Formula & Symmetry & System & Method & Result \\
\hline
V$_5$W$_2$ intermetallic & No. 166 & - & HISS & density of states within about 0.2 eV of the Fermi level 0.850 states/eV per atom \\
In2Ga2N3As & P3m1 & -0.8% uniaxial strain along [0001] & r2SCAN meta-GGA & density of states within about 0.2 eV of the Fermi level 0.064 states/eV per atom; energy relative to the unstrained cell 0.619 meV/atom; uniaxial stress, positive in tension -1.514 GPa \\
Zr$_2$VFe$_3$ intermetallic & No. 166 & uud spin arrangement & PBEsol+SOC & density of states within about 0.2 eV of the Fermi level 1.150 states/eV per atom; largest spin moment on one atom 0.001 μB; energy relative to the parallel start 20.50 meV per Fe atom \\
niobium gold carbide Nb$_2$AuC & No. 194 & - & vdW-DF2 & density of states within about 0.2 eV of the Fermi level 0.558 states/eV per atom \\